Cl substituting for O in zircon-type YAsO4 (at the chemical potential limit most favorable to the defect) was studied in r2SCAN with HSE06 band edges (remark: further charges may be stable), where its formation energy at the VBM for charge state +1 equals -0.64 eV.

Interstitial O in NdI3O9 (space group P21/c) (at the chemical potentials of the host's decomposition phases) was studied in r2SCAN with HSE06 band edges, where its formation energy at the VBM for charge state +2 equals -1.34 eV and its formation energy at the VBM for charge state +1 equals 0.03 eV.

Mn substituting for Ca in strontium calcium germanide (SrCa3Ge2) (space group Pmc21) (Wyckoff 2a (0, 0.33, 0.37), at the chemical potential limit that most favors the defect) was studied in r2SCAN with HSE06 band edges, where its formation energy at the VBM for charge state 0 equals 0.71 eV.

Sn on the Bi site in bismuth tin oxide (Bi12SnO20) (space group I23) (at the chemical potential limit most favorable to the defect) was studied in r2SCAN with HSE06 band edges, where its formation energy at the VBM for charge state +1 equals -0.62 eV.

Within r2SCAN with HSE06 band edges, interstitial W in calcium tungsten oxide (CaWO4) (space group I41/a) (at the chemical potential limit most favorable to the defect) (remark: further charges may be stable) is found to have a formation energy at the VBM for charge state +1 of 0.65 eV.

Within r2SCAN with HSE06 band edges, Ni substituting for Ga in bismuth gallium oxide (Bi25GaO39) (space group P1) (at the chemical potential limit most favorable to the defect) is found to have a formation energy at the VBM for charge state +3 of -0.93 eV, a formation energy at the VBM for charge state +2 of -0.67 eV and a formation energy at the VBM for charge state +1 of 0.07 eV.

Within r2SCAN with HSE06 band edges, interstitial Nb in barium niobium oxide (BaNb2O6) (space group Pbam) (at the chemical potential limit most favorable to the defect) (remark: further charges may be stable) is found to have a formation energy at the VBM for charge state +5 of -13.96 eV, a formation energy at the VBM for charge state +4 of -10.87 eV, a formation energy at the VBM for charge state +3 of -7.88 eV, a formation energy at the VBM for charge state +2 of -4.58 eV and a formation energy at the VBM for charge state +1 of -0.93 eV.

N substituting for O in barium strontium tungsten oxide (Ba2SrWO6) (space group R-3) (at the chemical potential limit most favorable to the defect) was studied in r2SCAN with HSE06 band edges, where its formation energy at the VBM for charge state +1 equals -0.17 eV.

Within r2SCAN with HSE06 band edges, C on N's site in Al3O3N (space group R-3m) (in the growth that favours it most) is found to have a formation energy at the VBM for charge state +3 of -0.49 eV and a formation energy at the VBM for charge state +2 of 0.10 eV.

Within r2SCAN with HSE06 band edges, interstitial O in barium bismuth oxide (Ba2Bi2O7) (space group Imma) (at the chemical potentials of the host's decomposition phases) is found to have a formation energy at the VBM for charge state +2 of -0.58 eV and a formation energy at the VBM for charge state +1 of -0.40 eV.

Hf substituting for Y in hexagonal Y2O3 (space group P-3m1) (at the chemical potential limit most favorable to the defect) was studied in r2SCAN with HSE06 band edges, where its formation energy at the VBM for charge state +1 equals -3.50 eV and its formation energy at the VBM for charge state -1 equals 6.95 eV.

Mo substituting for Hf in ferroelectric orthorhombic HfO2 (at the chemical potential limit most favorable to the defect) was studied in r2SCAN with HSE06 band edges, where its formation energy at the VBM for charge state -4 equals 20.70 eV.

Within r2SCAN+rVV10 with HSE06 band edges, Cl substituting for O in vanadium oxide (V2O5) (space group Cmcm) (Wyckoff position 8f (0, 0.04, 0.12), chemical potentials set by the host's decomposition products) (remark: further charges may be stable) is found to have a formation energy at the VBM for charge state +1 of -0.53 eV.

Tb on Na's site in Na3Sn2ClF6 (space group R-3c) (site 12c at 0 0 0.18, in the growth that favours it most) was studied in r2SCAN with HSE06 band edges (remark: further charges may be stable), where its formation energy at the VBM for charge state +1 equals -0.09 eV.

Co on Mg's site in MgGeTeO6 (space group P-31c) (in equilibrium with the phases into which the crystal would decompose) was studied in r2SCAN with HSE06 band edges, where its formation energy at the VBM for charge state +3 equals -1.77 eV, its formation energy at the VBM for charge state +2 equals -1.75 eV, its formation energy at the VBM for charge state +1 equals -1.13 eV and its formation energy at the VBM for charge state 0 equals 0.65 eV.

Within r2SCAN with HSE06 band edges, S substituting for O in Ge3O4 (space group P42/mbc) (at (0.33, 0.83, 0.25), Wyckoff 8g, synthesis conditions most conducive to this defect) (remark: further charges may be stable) is found to have a formation energy at the VBM for charge state +1 of 0.75 eV.

Y on the Ba site in Y4BaSi5O17 (space group P21/m) (at the chemical potential limit most favorable to the defect) was studied in r2SCAN with HSE06 band edges, where its formation energy at the VBM for charge state +1 equals -3.09 eV, its formation energy at the VBM for charge state 0 equals 2.66 eV and its formation energy at the VBM for charge state -1 equals 8.89 eV.

Within r2SCAN with HSE06 band edges, H in an interstitial position in Ruddlesden–Popper Sn2Ba3O7 (at the chemical potential limit most favorable to the defect) is found to have a formation energy at the VBM for charge state 0 of 1.79 eV.

Within r2SCAN with HSE06 band edges, H in an interstitial position in ScBa2O3F (space group I4mm) (at the chemical potential limit most favorable to the defect) is found to have a formation energy at the VBM for charge state +1 of -1.19 eV.

Within r2SCAN with HSE06 band edges, vanadium substituting for Mg in magnesium zinc oxide (Mg2ZnO3) (space group Cmc21) (at the chemical potential limit most favorable to the defect) (remark: further charges may be stable) is found to have a formation energy at the VBM for charge state +3 of -5.94 eV, a formation energy at the VBM for charge state +2 of -4.79 eV and a formation energy at the VBM for charge state +1 of -2.67 eV.

Within r2SCAN with HSE06 band edges, Br on the N site in Li6NBr3 (space group Ibca) (Wyckoff 8a (0, 0, 0), at the chemical potential limit that most favors the defect) (remark: further charges may be stable) is found to have a formation energy at the VBM for charge state +1 of -0.57 eV.

Cl on O's site in DyNbO4 (space group I41/a) (in the growth that favours it most) was studied in r2SCAN with HSE06 band edges, where its formation energy at the VBM for charge state +1 equals -1.74 eV.

Within r2SCAN with HSE06 band edges, interstitial Zn in zinc vanadium oxide (ZnV2O6) (space group Pbcn) (at the chemical potential limit most favorable to the defect) is found to have a formation energy at the VBM for charge state +1 of 0.28 eV.

Interstitial In in chalcopyrite InAgTe2 (at the chemical potential limit most favorable to the defect) was studied in r2SCAN+rVV10 with HSE06 band edges, where its formation energy at the VBM for charge state +3 equals 0.36 eV.

A missing O atom in antiperovskite K3OI (at the chemical potential limit most favorable to the defect) was studied in r2SCAN+rVV10 with HSE06 band edges (remark: further charges may be stable), where its formation energy at the VBM for charge state +2 equals -1.71 eV, its formation energy at the VBM for charge state +1 equals -1.01 eV and its formation energy at the VBM for charge state 0 equals 1.14 eV.

Sb substituting for Sn in SnSe2O6 (space group P21/c) (at the chemical potential limit most favorable to the defect) was studied in r2SCAN with HSE06 band edges, where its formation energy at the VBM for charge state 0 equals 0.98 eV.

Fe on Mg's site in β-MgMoO4 (space group C2/m) (site 4i at 0.2 0 0.36, in the growth that favours it most) was studied in r2SCAN with HSE06 band edges, where its formation energy at the VBM for charge state +3 equals -3.05 eV and its formation energy at the VBM for charge state 0 equals 0.32 eV.

Within r2SCAN with HSE06 band edges, C substituting for N in Y3ONS2 (space group C2/m) (at the chemical potential limit most favorable to the defect) is found to have a formation energy at the VBM for charge state +2 of 0.33 eV.

Within r2SCAN with HSE06 band edges, Sb substituting for Ge in HfGe2O6 (space group C2/c) (at the chemical potential limit most favorable to the defect) is found to have a formation energy at the VBM for charge state +1 of -1.91 eV, a formation energy at the VBM for charge state 0 of 2.08 eV and a formation energy at the VBM for charge state -1 of 5.74 eV.

Within r2SCAN+rVV10 with HSE06 band edges, interstitial S in barium titanium sulfide (Ba2TiS4) (space group Pnma) (at the chemical potential limit most favorable to the defect) is found to have a formation energy at the VBM for charge state -2 of 4.80 eV.

Cl on O's site in TlCd(NO2)3 (space group R3) (site 9b at 0.0 0.77 0.29, in equilibrium with the phases into which the crystal would decompose) was studied in r2SCAN with HSE06 band edges, where its formation energy at the VBM for charge state +1 equals 0.85 eV.

Within r2SCAN with HSE06 band edges, a missing N atom in Hf2ON2 (space group P1) (Wyckoff 1a (0.74, 0.49, 0.95), at the chemical potential limit that most favors the defect) is found to have a formation energy at the VBM for charge state +1 of 0.04 eV.